First-principles data

TaSeS (Cm) | HSE06+D3(BJ) | density of states within about 0.4 eV of the Fermi level 0.363 states/eV per atom